First-principles data

We ran DFT (LDA) on wurtzite Zn₀.₆₇Mg₀.₃₃O with 8.33% of the anions replaced by S (stress-free, one quasi-random Zn32Mg16O44S4 cell) (remark: the same calculation in r2SCAN+rVV10 missed its lab check) and found that its basal-plane high-frequency permittivity ε∞,11, 3 ∥ c is 4.22 and its high-frequency dielectric constant parallel to the c axis is 4.35.